Simulation summary

Within PET-MAD-S 1.6 (machine-learned potential), RbLiHfF6 (No. 149) is found to have a frequency of the lowest Γ-point optical mode (negative values denote imaginary frequencies) of 64.75 cm^-1.

Within SG4, SrZn2SiAs (No. 107) is found to have a mean density of states in a window of roughly ±0.2 eV centred on E_F of 0.355 states/eV per atom.

Within HSEsol, 3R-TaSe2 (+1.5% [1-100]/[11-20] shear strain) is found to have a mean density of states in a window of roughly ±0.2 eV centred on E_F of 0.638 states/eV per atom and an average band velocity magnitude at E_F of 3.343 10⁵ m/s.

AlTlBiAsTe4 (No. 10) was studied in PBEsol, where its mean density of states in a window of roughly ±0.4 eV centred on E_F equals 0.307 states/eV per atom, its G_H equals 25.48 GPa, its aggregate Young's modulus Y (VRH) equals 63.61 GPa, its max. Γ phonon freq. (computed cell) equals 152.8 cm^-1, its VRH Poisson's ratio equals 0.248 and its speed of sound (longitudinal, polycrystalline) equals 3.236 km s⁻¹.

Within DD-RSH-CAM, 3R-MoSe2 (No. 160) is found to have a computed minimum vertical band gap of 1.873 eV. In the lab, MoSe2 (P63/mmc) shows a smallest direct gap of 1.42 eV (bulk).

Within r2SCAN, Al2PTaO8 (Cmmm) is found to have an average volume per atom of 9 Å3/atom.

Within HSE06, SrGeP2O8 (C2/m) is found to have a computed minimum vertical band gap of 6.642 eV.

CoPdCu (No. 44) was studied in PBEsol, where its mean density of states in a window of roughly ±0.2 eV centred on E_F equals 1.191 states/eV per atom, its average band velocity magnitude at E_F equals 2.437 10⁵ m/s, its DOS spin polarization near E_F equals -75.87 % and its maximum site-projected spin moment equals 1.853 Bohr magnetons.

MgIn2SiO6 (No. 148) was studied in PBE0, where its average volume per atom equals 10 Å3/atom.

Within PBEsol, Y4AsP2Te (No. 65) (remark: without LO-TO splitting) is found to have a highest optical phonon frequency at Γ of 269 cm^-1.

RhCuAg4 (No. 47) was studied in N12, where its average volume per atom equals 16 Å3/atom.

ordered LuAgSe1.5S0.5 (No. 8) (at 2 gigapascals) was studied in MACE-MPA-0 (machine-learned potential), where its average volume per atom equals 24 Å3/atom.

Within PBEsol, spinel CdAl2O4 is found to have a static k value of 10.

Within r2SCAN, PbSi3C3Sn (No. 6) is found to have an average volume per atom of 16 Å3/atom.

Within PBEsol, Sr2AuAs (No. 225) is found to have an average volume per atom of 26 Å3/atom.

Zr3Ru2NiGa3 (P-62m) was studied in HISS, where its average volume per atom equals 16 Å3/atom.

Sr2AlNbO6 (No. 87) was studied in PBEsol, where its static k value equals 27. Experimentally, Sr(Al0.5Nb0.5)O3 (alloy, cubic) has a static permittivity of 17.3.

Ca2OsO6 (No. 147) was studied in sX-LDA, where its computed energy band gap equals 1.3 eV.

Within MACE-MPA-0 (machine-learned potential), Mg5TaO6 (No. 12) is found to have a G_H of 93.86 GPa, an aggregate Young's modulus Y (VRH) of 243.2 GPa, a VRH Poisson's ratio of 0.296, a speed of sound (longitudinal, polycrystalline) of 7.704 km s⁻¹, a speed of sound (shear waves, polycrystal) of 4.149 km s⁻¹ and a Debye temperature derived from elastic moduli of 637.7 K.

Al3As2Sb (P31m) was studied in r2SCAN, where its electron effective mass equals 0.15 m_e.

Within HSE06, ZrMo2SiC4 (P3m1) is found to have a frequency of the lowest Γ-point optical mode (negative values denote imaginary frequencies) of 84.46 cm^-1.

NaBeBi (P63/mmc) was studied in PBEsol, where its Debye temperature derived from elastic moduli equals 229.1 K.

Within AM05, CrIr3 (Pm-3m) is found to have a mean density of states in a window of roughly ±0.2 eV centred on E_F of 0.710 states/eV per atom, an average band velocity magnitude at E_F of 5.792 10⁵ m/s, a DOS spin polarization near E_F of 38.89 % and a maximum site-projected spin moment of 1.524 Bohr magnetons.

Zr2TiS6 (No. 12) was studied in LDA, where its computed energy band gap equals 0.0 eV.